Within DFT (r2SCAN), a Zn atom (bonded to 5 O; to 4 O without the defect; 3.70 Å from the defect) at an O vacancy (charge +2; the missing O was bonded to 1 In and 2 Ga; nearest metals Ga at 1.6 Å, Ga at 2.1 Å, In at 2.3 Å, In at 3.3 Å and Zn at 3.6 Å) in a-InGaZnO4 model prepared by cooling at 270 K/ps (remark: such values missed their lab check; a learned potential made the glass; includes a lasting rearrangement of the glass) is found to have a quadrupole coupling C_Q of ⁶⁷Zn of 26.0 MHz and a field-gradient asymmetry η of 0.50. An O atom (bonded to 2 In and 1 Zn; 2.67 Å from the defect) at an O vacancy (charge +2; the missing O was bonded to 1 In, 1 Ga and 1 Zn; nearest metals Zn at 2.3 Å, Ga at 2.7 Å, In at 3.0 Å, In at 3.1 Å and Ga at 3.4 Å) in amorphous 2:1:2 indium-gallium-zinc oxide was studied in HSE06 on r2SCAN geometries (remark: such values missed their lab check; a learned potential made the glass), where its quadrupole coupling C_Q of ¹⁷O equals 5.73 MHz. CH3F on Al-terminated θ-CuAl2(001) was studied in r2SCAN+rVV10//rev-vdW-DF2 (remark: the same calculation in rev-vdW-DF2 missed its lab check on binding energies), where its harmonic free energy of adsorption at 10 Pa (200 °C) equals 0.71 eV, its harmonic free energy of adsorption at 10 Pa (300 °C) equals 0.91 eV and its harmonic free energy of adsorption at 10 Pa (400 °C) equals 1.10 eV. a (110)-oriented SeZn surface in F-43m (18.0 Å slab, relaxed in the 1×1 cell, cut between atomic planes 2.00 Å apart, with Zn and Se outermost on both sides) was studied in DFT (r2SCAN) (remark: may be a surface state), where its depth of the highest filled level below the vacuum level equals 5.96 eV. Within ωB97M-V/C-PCM//B3LYP-D4, the aqueous cleavage of the Nb-N bond of NbO(OH)2-NHNbO(OH)2 (a cluster model of the oxidised surface of a nitride of Nb) by H3PO4 (3 further explicit waters, etchant at 1 mol/L, a path on which the metal first binds the new group) (remark: this method missed its lab check; includes the metal's uptake of water; the metal may hold too few waters; forms with a further bridge, which can be much lower, were left out) is found to have a Gibbs energy of the third intermediate relative to the separated reactants (with the bond whole and a new group other than water on the metal, 25 °C) of -111.5 kJ/mol, a Gibbs energy of the fourth transition state relative to the separated reactants (Nb-N breaks, 25 °C) of -96.3 kJ/mol and a Gibbs energy of the product complex relative to the separated reactants (25 °C) of -132.2 kJ/mol. Within HSE06-D3(BJ)//r2SCAN+rVV10, the etch step SOCl2(g) → Cl (on 1 Al) + SOCl (on 1 Al and 1 N) (SOCl2 breaking its S-Cl bond) on bare AlN(10-10) (0.93 nm² cell) (remark: not checked against measurements) is found to have a reaction energy (from the separated reactants to the product) of -5.20 eV. Within PBE0-D3(BJ)//ωB97X-D3(BJ), the gas-phase reaction Ti(N(CH3)2)4 + SiH(NH2)3 → TiH(N(CH3)2)3 + Si(NH2)3(N(CH3)2) (second reactant: a molecular model of a hydride on nitride; surface modeled: silicon nitride) (remark: not checked against measurements) is found to have a reaction enthalpy at 298 K of 28.6 kJ/mol. Tricarbonyl(trimethylenemethane)ruthenium adsorbed on a full inhibitor layer of (dimethylamino)trimethylsilane (bound by SiMe3(NMe2) → SiC5H14N* + ½ H2; 2.0 per nm²), less one molecule per cell, on clean (0001) facet of Co (1.47 nm² cell) was studied in optB88-vdW//r2SCAN+rVV10 (remark: not checked against measurements), where its molecular adsorption energy (negative if bound) equals -2.83 eV. Within rev-vdW-DF2, the reaction NH3* + F* → NH2* + HF* on Si-terminated MnP-type RhSi(011) (axes b < a < c) (remark: this method missed its lab check; the saddle is mainly another motion than the bond's breaking; the top lies below the separated reactants or products) is found to have an activation barrier from the separately adsorbed reactants of 1.39 eV. EtSH adsorbed on hydroxylated bixbyite Y2O3(111), with 3.1 bridging OH per nm² (coverage 0.52 per nm², intact) was studied in rev-vdW-DF2//r2SCAN+rVV10 (remark: not checked against measurements; at best metastable, as a reacted form is lower in r2SCAN+rVV10), where its adsorption energy (negative if bound) equals -0.74 eV. decomposition of adsorbed Ti(HI)NI2 to adsorbed TiNI2 and adsorbed HI on N/Ti-terminated TiN(100) was studied in RPBE//rev-vdW-DF2 (remark: a bond is so stretched that an adsorbate may be little more than its pieces), where its activation barrier from the adsorbed reactant equals 0.20 eV. Within r2SCAN on r2SCAN+rVV10 geometries, a C atom (in C13H17HfO; bonded to 3 H and O) of the adsorbed product of the step O-H* + Hf(MeCp)2Me(OMe) → O-Hf(MeCp)2(OMe)* + CH4 on surface-hydroxylated m-HfO2(-111) (2.3 OH_t and 2.3 OH_br per nm²) (coverage 0.76 per nm²) (remark: the product may have lower forms) is found to have a Bader charge of C (ground state) of 0.45 e, a Bader charge of C (with the core hole, counting its charge) of -0.62 e and an adsorbate's gain of Bader electrons with the core hole (which overstates the charge transfer) of 0.15. Within DFT (r2SCAN), a free-standing (110) nanofilm (thickness 0.63 nm) of AlRu in Pm-3m (3 atomic layers, with 7.9 O atoms/nm² adsorbed in an ordered layer on the top face) (remark: magnetic here, unlike the bulk, perhaps spuriously; functionals differ widely on its moments) is found to have a largest atomic magnetic moment of 0.61 μB, a lowest atomic magnetic moment (negative if opposed to the largest) of -0.13 μB and a net sum of the atomic magnetic moments (per 7-atom cell) of 0.90 μB. Within PBEsol on rescaled r2SCAN geometries, a free-standing (0001) nanofilm (thickness 1.73 nm) of Os in P63/mmc (8 atomic layers) (remark: this method missed its lab check on elements' work functions) is found to have a work function of 5.42 eV. Within rev-vdW-DF2, the reaction Ru(acac)2(CO)2* → Ru(acac)(CO)2* + acac* on Ru(10-15) (acac: acetylacetonate) (remark: this method missed its lab check; DFT didn't follow the whole path) is found to have an activation barrier from the adsorbed reactant of 0.03 eV and an energy of the transition state relative to the gas-phase reactant of -3.34 eV. the adsorbed Ta(NH3)Br2 species on the N-terminated (10-11) facet of ε-phase TaN was studied in rev-vdW-DF2 (remark: this method missed its lab check; some starts fell apart, so it may be short-lived), where its formation energy (against Ta(s), HBr(g), NH3(g) and H2(g)) equals -5.00 eV.